DFT results

At the HSE12 level, the (110) surface of ordered Sr$_{0.5}$Ca$_{0.5}$Ga (space group Amm2) (film thickness 9.1 Å) shows an E$_{vac}$ − E$_F$ of 3.02 eV.